{"compound": "Ga3Al5PAs7", "space_group": "#6", "system": "ε = +1.6% along [001], all other strain components zero", "method": "GLLB-SC", "calculated bandgap [eV]": 1.78}
{"compound": "BaVF6", "space_group": "#148", "method": "PBEsol", "maximum spin magnetic moment on a single atom [μB]": 0.954}
{"compound": "AuCuFe2O4", "space_group": "#187", "system": "(0001) biaxial strain, ε = -1.2%", "method": "PET-OMat-S (machine-learned potential)", "volume per atom [Å³/atom]": 12.1}
{"compound": "Cd6HgSe7", "space_group": "#160", "method": "Stillinger-Weber (force field)", "single-crystal elastic constant C44 [GPa]": 26.65, "Poisson's ratio (Voigt–Reuss–Hill average)": 0.269, "isotropic aggregate V_P [km/s]": 3.885, "polycrystalline transverse sound velocity [km/s]": 2.186, "Debye temperature from elastic wave velocities [K]": 239.2}
{"compound": "MgHg5S6", "space_group": "#21", "method": "r2SCAN", "reciprocal of the direction-averaged inverse hole effective mass [mₑ]": 0.166, "shear modulus (VRH average) [GPa]": 15.56, "modulus of elasticity (Hill average) [GPa]": 42.88, "Poisson's ratio (Voigt–Reuss–Hill average)": 0.378, "isotropic aggregate V_P [km/s]": 3.459}
{"compound": "MnFe11Pt4Pd2Ni2", "space_group": "I4mm", "method": "r2SCAN", "DOS near E_F (about ±0.4 eV) [states/eV per atom]": 0.632, "spin polarisation of the electronic states near the Fermi level [%]": -56.70, "maximum spin magnetic moment on a single atom [μB]": 3.689}
{"compound": "AlB4N5", "space_group": "I-4", "system": "-3% uniaxial strain along [001]", "method": "HSE06", "avg. transverse strain ε_T [%]": 0.793}
{"compound": "V3CP", "space_group": "#63", "method": "PBEsol", "calculated bandgap [eV]": 0.00}